DFT results

formula & space group & case & theory & remark & result \\
\hline
Au$_{14}$CuGe & No. 38 & neutral Au vacancy defect ($\mathrm{Vac_{Au}}$) (site 3 of 7), supercell size: 32 atoms & DFT-PBEsol & - & density of states N(E) averaged over approximately E$_{F}$ ± 0.4 eV 0.317 states/eV per atom \\
Ag$_{3}$BiSe$_{4}$ & No. 12 & Sb-for-Se substitution ($\mathrm{Sb_{Se}}$) (next to 4 Ag and 2 Bi), substitution level 1/16 & mBEEF & doubtful: it includes the strain energy of another functional's geometry & substitution energy 0.37 eV \\
Ge$_{7}$S$_{2}$Se$_{3}$Te$_{2}$ & No. 8 & - & DFT-HSE06 & - & calculated largest gap near E$_{F}$ 0.364 eV; calculated occupied-unoccupied gap 0.364 eV \\
Ta$_{2}$Co & No. 140 & Ni-for-Ta substitution ($\mathrm{Ni_{Ta}}$), substitution level 1/16 & DFT-PBEsol & - & density of states N(E) averaged over approximately E$_{F}$ ± 0.4 eV 0.906 states/eV per atom \\
ordered Hg$_{0.25}$Zn$_{0.75}$S$_{0.25}$Se$_{0.75}$ & No. 1 & neutral antisite S on the Se sublattice ($\mathrm{S_{Se}}$) (next to 1 Hg and 3 Zn), supercell size: 32 atoms & DFT-HSE06 & - & average outward relaxation of the first-neighbor shell around the defect -0.086 Å; displacement d$_{max}$ of the most displaced host atom 0.096 Å \\
TaNiGa & P-62m & (10-10) surface, 10.9 Å film & DFT-PBEsol & - & specific surface energy 2.76 J m⁻² \\
Sr$_{6}$Y$_{3}$CdAg$_{5}$ & No. 26 & middle dopant pair & DFT-HSE06 & doubtful: it includes the strain energy of another functional's geometry & pair interaction energy (negative = attractive) -0.031 eV \\
Hf$_{2}$MoSi$_{2}$ & No. 127 & - & DFT-r2SCAN & - & density of states N(E) averaged over approximately E$_{F}$ ± 0.4 eV 0.324 states/eV per atom; modulus of rigidity (Hill average) 118.7 GPa; E$_{Hill}$ 292.7 GPa; elastic stiffness c11 327.4 GPa; elastic stiffness c12 137.6 GPa; elastic stiffness c13 111.7 GPa \\
Ni$_{2}$ZnAl$_{2}$ & No. 164 & (0001) face, 14.6 Å thick layer & DFT-PBEsol & - & WF 4.34 eV \\
D011 NiAl$_{3}$ & - & Si-for-Ni substitution ($\mathrm{Si_{Ni}}$), substitution level 1/8 & DFT-r2SCAN & - & density of states N(E) averaged over approximately E$_{F}$ ± 0.4 eV 0.251 states/eV per atom \\
Ag4Al7 & P1 & - & WC & - & density of states N(E) averaged over approximately E$_{F}$ ± 0.4 eV 0.312 states/eV per atom \\
SrRh$_{6}$GeAs$_{3}$ & No. 187 & neutral Rh vacancy defect ($\mathrm{Vac_{Rh}}$) (12-fold site), 33-atom supercell, referenced to the pure elements & PET-MAD-S 1.6 (machine-learned potential) & - & defect formation energy 1.11 eV \\
ordered Mg$_{0.5}$Zn$_{0.5}$La$_{2}$ & No. 123 & neutral Mg vacancy defect ($\mathrm{Vac_{Mg}}$), 24-atom supercell, referenced to the pure elements & PET-OMat-S (machine-learned potential) & - & defect formation energy 1.01 eV \\
LiLa$_{2}$FeO$_{6}$ & No. 148 & - & vdW-DF2 & not the ground state & maximum spin magnetic moment on a single atom 2.291 Bohr magnetons \\
Ti$_{2}$InN MAX phase & - & Nb-for-In substitution ($\mathrm{Nb_{In}}$), substitution level 1/8 & PET-OMat-S (machine-learned potential) & - & substitution energy 0.58 eV \\
BaAl2Ge2 & I4/mmm & (100) surface, 8.5 Å film & vdW-DF-cx & doubtful & density of states N(E) averaged over approximately E$_{F}$ ± 0.2 eV 0.472 states/eV per atom \\
Ti$_{4}$TaRu$_{3}$Al$_{2}$ & No. 99 & neutral Al vacancy defect ($\mathrm{Vac_{Al}}$) (next to 4 Al, 2 Ru and 8 Ti), 40-atom supercell, referenced to the pure elements & PET-OMAD-S (machine-learned potential) & - & defect formation energy 1.78 eV \\
Au$_{3}$In & No. 59 & - & DFT-r2SCAN & - & density of states N(E) averaged over approximately E$_{F}$ ± 0.4 eV 0.319 states/eV per atom \\
MnBiSe$_{2}$Br & - & thin (001)-oriented layer, roughly 13 Å in thickness, outermost Bi sites occupied by Sb & DFT-r2SCAN & - & EA 4.26 eV \\
Mg$_{2}$AgGaSe$_{4}$ & No. 121 & - & DFT-HSE06 & - & m$_{h}$* (harmonic average over directions) 0.580 m₀; modulus of rigidity (Hill average) 18.09 GPa; E$_{Hill}$ 48.56 GPa; elastic stiffness c11 67.91 GPa; elastic stiffness c12 44.41 GPa; elastic stiffness c13 43.84 GPa \\
Ag$_{2}$SiSe$_{3}$ & No. 36 & (100) face, 12.0 Å thick layer & DFT-PBEsol & - & EA 4.19 eV \\
Ba$_{2}$IrO$_{6}$ & No. 225 & - & DFT-PBEsol & - & min. optical phonon freq. at Γ (imag. as negative) 40.47 cm-1 \\
TlCoBiCl6 & P312 & (11-20) surface, 13.4 Å film & PET-OMat-S (machine-learned potential) & - & specific surface energy 0.09 J m⁻² \\
Hf2ZrPdNiCuAl3 & Pm & - & rVV10 & doubtful: it includes the strain energy of another functional's geometry & enthalpy of mixing ΔH$_{mix}$ from the P$\bar{6}$ end members Zr$_{3}$PdNiCuAl$_{3}$ and Hf$_{3}$PdNiCuAl$_{3}$ -0.637 meV per atom \\
ordered BiSbS$_{1.5}$Te$_{1.5}$ & No. 10 & nanosheet, 2-layer slab & HSE06+D3 & - & calculated E$_{g}$ (direct) 0.619 eV \\
IrPt$_{2}$CuAl$_{8}$ & No. 21 & neutral antisite Cu on the Al sublattice ($\mathrm{Cu_{Al}}$) (next to 11 Al, 2 Cu and 2 Pt), 36-atom supercell, referenced to the pure elements & DFT-PBEsol & - & defect formation energy 0.67 eV \\
CoPdNi & No. 12 & - & PBEsol+DMFT & - & largest long-lived d-shell local moment in the paramagnetic state 1.522 Bohr magnetons; largest instantaneous d-shell moment m$_{inst}$ 1.856 Bohr magnetons; quasiparticle mass enhancement factor m*/m$_{b}$ 3.558 \\
SnGeIn4Se8 & R3m & neutral Se vacancy (next to 3 In and 1 Sn), 28-atom cell & r2SCAN+D3(BJ) & - & density of states N(E) averaged over approximately E$_{F}$ ± 0.4 eV 0.071 states/eV per atom \\
ZnInPS & No. 160 & (11$\bar{2}$0) face, 12.0 Å thick layer & DFT-r2SCAN & - & ionization potential (IP) 5.71 eV \\
In3GaO6 & R-3 & Mg substituting for Ga (site 1 of 2), 1 in 4 & DFT (LDA) & doubtful: it includes the strain energy of another functional's geometry & substitution energy 0.44 eV \\
PtPdNi$_{2}$ & No. 166 & (11$\bar{2}$0) face, 4.0 Å thick layer & DFT-HSE06 & doubtful & WF 4.34 eV \\
CoRuP$_{2}$ & No. 11 & (001) face, 11.5 Å thick layer & DFT-HSE06 & doubtful & density of states N(E) averaged over approximately E$_{F}$ ± 0.2 eV 0.157 states/eV per atom \\